## hydrogenated amorphous silicon carbon nitride (SiCN:H) with 21 at.% H (model composition Si₄₆N₃₂C₂₆H₂₈), reaction Si-H + H2 → Si-H + H2 of one molecule with one Si-H bond, for one 1.46 Å bond taken because it yields a low product, the attacked Si being bonded to 1 H, 2 N and 1 C and the leaving H to 1 Si
PBE0-D3(BJ) on r2SCAN+rVV10 geometries results
remark: not checked against measurements; the glass is a bond-switching model; this glass's gap and easiest reactions may be those of defects
energy of the pre-reaction complex relative to the gas-phase molecule and the bare glass: -0.17 eV

## bixbyite yttrium(III) oxide, (Si(Y)–Ca(Y)) defect complex, lowest-energy structure taken separately for each charge
DD-r2SCAN results
remark: the pair may not be bound; not checked against measurements
ΔV_rel (q = -2, EF = EV): 3.4 Å^3
relaxation volume of the defect with charge -2, electron chemical potential at the CBM: -5.9 Å^3
min. slope of formation energy vs. (001) biaxial tensile strain across orientational variants of the defect, q = -2, EF = VBM: -56 meV/%
max. slope of formation energy vs. (001) biaxial tensile strain across orientational variants of the defect, q = -2, EF = VBM: -17 meV/%
strain derivative of the defect formation energy for uniaxial stress along [110] (tensile strain positive), charge state -2, EF at the VBM, minimum over defect orientations: -88 meV/%
maximum strain derivative of the defect formation energy over orientations, uniaxial tension along [110], charge state -2, Fermi level at the VBM: 68 meV/%

## activated complex in the gas-phase protolytic reaction between MoOClI₃ and HI that yields MoOI₄ and HCl, on the singlet potential energy surface
ωB97X-D3(BJ) results
length of the Mo-Cl bond being cleaved: 2.55 Å
Mo-Cl Mayer bond order (breaking bond): 0.73
length of the H-I bond being cleaved: 1.70 Å
H-I Mayer bond order (breaking bond): 0.73
length of the forming Mo–I bond: 2.99 Å
Mo–I Mayer bond order (forming bond): 0.58

## otherwise H-covered 3C-SiC(001)-2×1, reaction NH2* → NH2(g) (desorption of a radical) at a surface Si atom, neighbouring Si capped by H, 1.52 nm² simulation cell
rev-vdW-DF2//r2SCAN+rVV10 results
remark: not checked against measurements
desorption energy (E_des): 4.19 eV